r2SCAN+rVV10 shifted to the HSE06 gap run on Ba₄OBr₆ in P6₃mc, No. 186 finished: n(0) = 1.83, high-frequency dielectric constant = 3.36, index of refraction at 589 nm = 1.87, Δn(λ → ∞) = 0.005, birefringence (λ = 589 nm) = 0.005, Abbe number = 36
r2SCAN meta-GGA run on BaLa₄Au₅ in P4/mmm, No. 123 finished: shortest La–Au distance = 3.17 Å, shortest Ba–Au distance = 3.53 Å